Computed values

Formula  System  Functional  Remark  Result
monoclinic (P21/c) ZrO2  clamped to the polar phase's (101) plane at -3% biaxial strain, in its own lowest orientation  r2SCAN+rVV10  the monoclinic phase is strongly distorted  monoclinic angle 96.9 degrees; volume per cation site 34.90 Å³; mean in-plane stress (positive if tensile) -3.5 GPa
vacancy-compensated Bi-doped ZrO2 (monoclinic, P21/c) with 6.25% Bi on cation sites and 1.56% vacancies on O sites  stress-free, Zr30Bi2O63 SQS supercell, one configuration  r2SCAN+rVV10  -  monoclinic angle 98.7 degrees; volume per cation site 35.41 Å³
vacancy-compensated Eu-doped HfO2 (monoclinic, P21/c) with 6.25% Eu on cation sites and 1.56% vacancies on O sites  stress-free, Hf30Eu2O63 SQS supercell, one configuration  r2SCAN+rVV10  -  monoclinic angle 99.2 degrees; volume per cation site 34.90 Å³
(Ba, Nb) co-doped monoclinic ZrO2 (P21/c) with 3.12% Ba and 6.25% Nb on the cation sites  stress-free, Zr29Nb2BaO64 SQS supercell, one configuration  r2SCAN+rVV10  -  monoclinic angle 98.7 degrees; volume per cation site 35.20 Å³
germanium-substituted P21/c ZrO2 (6.25% of cation sites) with the dopants filling adjacent cation planes in turn, the planes stacked along the polar phase's b axis  fully relaxed Zr30Ge2O64 supercell  r2SCAN+rVV10  -  monoclinic angle 98.9 degrees; volume per cation site 34.97 Å³
molybdenum-doped monoclinic ZrO2, S.G. P21/c, cation-site fractions 6.25% Mo and 3.12% compensating vacancies  stress-free, Zr29Mo2O64 SQS supercell, one configuration  r2SCAN+rVV10  -  monoclinic angle 99.2 degrees; volume per cation site 34.67 Å³
vacancy-compensated Er-doped Hf0.5Zr0.5O2 (monoclinic, P21/c) with 12.5% Er on cation sites and 3.12% vacancies on O sites  stress-free, Hf14Zr14Er4O62 SQS supercell, one configuration  r2SCAN+rVV10  -  monoclinic angle 98.9 degrees; volume per cation site 35.25 Å³
Ge:Hf0.5Zr0.5O2, monoclinic P21/c, with Ge on 6.25% of cation sites and uncompensated V_O on 3.12% of O sites  stress-free, Hf15Zr15Ge2O62 SQS supercell, one configuration  r2SCAN+rVV10  -  monoclinic angle 98.7 degrees; volume per cation site 34.77 Å³
vacancy-compensated Yb-doped ZrO2 (monoclinic, P21/c) with 6.25% Yb on cation sites and 1.56% vacancies on O sites  stress-free, Zr30Yb2O63 SQS supercell, one configuration  r2SCAN+rVV10  -  monoclinic angle 99.1 degrees; volume per cation site 35.29 Å³
(Al, W) co-doped monoclinic ZrO2 (P21/c) with 6.25% Al and 3.12% W on the cation sites  stress-free, Zr29Al2WO64 SQS supercell, one configuration  r2SCAN+rVV10  -  monoclinic angle 98.9 degrees; volume per cation site 34.70 Å³
vanadium-doped monoclinic Hf0.5Zr0.5O2, S.G. P21/c, cation-site fractions 12.5% V and 3.12% compensating vacancies  stress-free, Zr14Hf13V4O64 SQS supercell, one configuration  r2SCAN+rVV10  -  monoclinic angle 98.0 degrees; volume per cation site 34.40 Å³
monoclinic ZrO2, space group P21/c, with Si substituted on 6.25% of the cation sublattice  +1% biaxial strain relative to the polar phase's (001) plane, lowest-energy orientation for this phase, one Zr30Si2O64 SQS cell  r2SCAN+rVV10  -  monoclinic angle 100.1 degrees; volume per cation site 34.91 Å³; mean in-plane stress (positive if tensile) -1.6 GPa
monoclinic ZrO2, space group P21/c, with Ce substituted on 6.25% of the cation sublattice  +3% biaxial strain relative to the polar phase's (001) plane, lowest-energy orientation for this phase, one Zr30Ce2O64 SQS cell  r2SCAN+rVV10  -  monoclinic angle 99.3 degrees; volume per cation site 36.18 Å³; mean in-plane stress (positive if tensile) 3.8 GPa
vacancy-compensated Al-doped HfO2 (monoclinic, P21/c) with 6.25% Al on cation sites and 1.56% vacancies on O sites  stress-free, Hf30Al2O63 SQS supercell, one configuration  r2SCAN+rVV10  -  monoclinic angle 99.3 degrees; volume per cation site 34.02 Å³
Hf0.5Zr0.5O2 in the monoclinic P21/c phase  +3% biaxial strain relative to the polar phase's (001) plane, lowest-energy orientation for this phase, one Hf16Zr16O64 SQS cell  r2SCAN+rVV10  -  monoclinic angle 99.6 degrees; volume per cation site 35.25 Å³; mean in-plane stress (positive if tensile) 4.0 GPa
monoclinic (P21/c) ZrO2 with Al on 12.5% of the cation sites, Ti on 6.25% of the cation sites and compensating vacancies on 3.12% of the O sites  stress-free, one quasi-random Zr26Al4Ti2O62 cell  r2SCAN+rVV10  -  monoclinic angle 99.3 degrees; volume per cation site 34.23 Å³